Within r2SCAN ΔSCF on r2SCAN+rVV10 geometries, a surface Y atom (bonded to 6 O, and to Cl of the adsorbate; 1.5 Å below the adsorbate-free surface's top heavy atom; one of 4 alike) beside reacted HfCl4 (split into Cl3Hf (on O and Y) and Cl (on Y)) on hydroxyl-terminated bixbyite Y2O3(111) with 3.1 bridging OH groups per square nanometer (adsorption density 0.52 nm⁻²) (remark: its lab check passed, but had no case like this; other products may be lower; less sure for a transition metal in a compound) is found to have an Y 3d5/2 core-level shift with respect to the substrate line of 0.44 eV, an Y 3d5/2 initial-state shift vs. the substrate line of 0.44 eV and a final-state (screening) contribution to the Y 3d5/2 binding energy shift from the substrate line of 0.00 eV.